Calculated properties

crystal & symmetry & system & theory & result \\
\hline
YMnCu$_{4}$ & F-43m, No. 216 & - & DFT (r2SCAN) & density 7.40 g/cm³; energy above competing phases 32 meV/atom; cohesive energy 3.98 eV/atom; states at Fermi level 0.54 per eV per atom \\
ZrMoGe4 & P4/mmm & - & DFT (PBEsol) & density 8.16 g/cm³; states at Fermi level 0.34 per eV per atom \\
GaTlO$_2$ & Ima2, no. 46 & - & r²SCAN+rVV10 & volume 15.4 Å³ per atom \\
VMg$_3$O$_4$ & Cmmm, no. 65 & temperature: 300, grain: 20 & r²SCAN+U & share of the heat-carrying phonons' scattering that is by four-phonon collisions at 300 K by the Boltzmann equation in r2SCAN+U 7.2 %; free path beyond which half of the heat is carried at 300 K by the Boltzmann equation in r2SCAN+U 53.5 nm \\
Al$_4$Hf$_4$C$_7$ & P$\bar{3}$m1, no. 164 & - & DFT (r2SCAN) & density 8.37 g/cm³; energy above competing phases 20 meV/atom; cohesive energy 6.89 eV/atom; states at Fermi level 0.13 per eV per atom \\
Ga$_2$NaKSb$_8$ & Pmn2$_1$, no. 31 & temperature: 300 & r²SCAN+rVV10 & lattice thermal conductivity in its best direction at 300 K by the Boltzmann equation in r2SCAN 1.59 W/(m K); mean lattice thermal conductivity with one isotope of each element at 300 K by the Boltzmann equation in r2SCAN 0.79 W/(m K); share of the heat-carrying phonons' scattering that is by four-phonon collisions at 300 K by the Boltzmann equation in r2SCAN 19.2 %; free path beyond which half of the heat is carried at 300 K by the Boltzmann equation in r2SCAN 9.7 nm; lattice thermal conductivity along a at 300 K by the Boltzmann equation in r2SCAN 1.59 W/(m K); lattice thermal conductivity along b at 300 K by the Boltzmann equation in r2SCAN 0.37 W/(m K) \\
PdCuO$_2$ & Pmmm, no. 47 & temperature: 300 & Boltzmann equation in PET-MAD, on a structure that the potential relaxed and DFT didn't & mean lattice thermal conductivity at 300 K by the Boltzmann equation in a learned potential 42.23 W/(m K); lattice thermal conductivity in its best direction at 300 K by the Boltzmann equation in a learned potential 59.02 W/(m K); lattice thermal conductivity in its worst direction at 300 K by the Boltzmann equation in a learned potential 32.57 W/(m K); ratio of the best direction's lattice thermal conductivity to the worst's at 300 K by the Boltzmann equation in a learned potential 1.81; mean lattice thermal conductivity with one isotope of each element at 300 K by the Boltzmann equation in a learned potential 44.85 W/(m K); mean width of the phonons, as a share of their frequency, at 300 K by the Boltzmann equation in a learned potential 0.85 % \\
TaMg$_2$Cu$_3$O$_6$ & C2/m, no. 12 & - & r²SCAN+U & calculated least direct gap 2.31 eV \\
Sn$_5$Ti$_2$Hf$_9$O$_{32}$ & P2, no. 3 & - & DFT (r2SCAN) & density 8.19 g/cm³; energy above competing phases 34 meV/atom; cohesive energy 6.73 eV/atom \\
Pt$_{13}$Ni$_3$ & Amm2, no. 38 & - & r²SCAN, with independent particles & film's extinction coefficient k at 365 nm 3.13; film's refractive index n at 365 nm 1.56 \\
AlCu$_2$Sr & P6$_3$/mmc, no. 194 & - & DFT (r2SCAN) & calculated band gap 0.00 eV \\
MoSI & F$\bar{4}$3m, no. 216 & temperature: 300 & Boltzmann equation in r²SCAN & mean lattice thermal conductivity at 300 K by the Boltzmann equation in r2SCAN 4.19 W/(m K); lattice thermal conductivity in its worst direction at 300 K by the Boltzmann equation in r2SCAN 4.19 W/(m K); ratio of the best direction's lattice thermal conductivity to the worst's at 300 K by the Boltzmann equation in r2SCAN 1.00; mean width of the phonons, as a share of their frequency, at 300 K by the Boltzmann equation in r2SCAN 0.73 %; share of the lattice thermal conductivity that is tunnelling between modes at 300 K by the Boltzmann equation in r2SCAN 2.18 % \\
Y$_4$BaLi$_2$Te$_6$ & P3m1, no. 156 & - & DFT (r2SCAN) & net moment 0.00 μB per atom \\
Hf$_6$Al$_6$Ga$_6$ScLa$_6$Ca$_6$SbO$_{48}$ & R$\bar{3}$, no. 148 & - & r²SCANh & net moment 0.00 μB per atom \\
Th$_4$C$_3$Sb & R$\bar{3}$m, no. 166 & spin-orbit: if heavy & the bands' velocities (r²SCAN, with PBEsol's spin-orbit correction) & plasma energy in r2SCAN, with any correction for spin-orbit coupling 3.04 eV \\
HfZrN2 & I41/amd & - & DFT (r2SCAN) & spread of the superconducting gap over the Fermi surface in r2SCAN 41 %; coherence length without defects in r2SCAN 58 nm; London penetration depth without defects 32 nm; product of λ and the phonons' mean square energy in r2SCAN 1178 meV²; logarithmic mean energy of the phonons that couple in r2SCAN 26.2 meV \\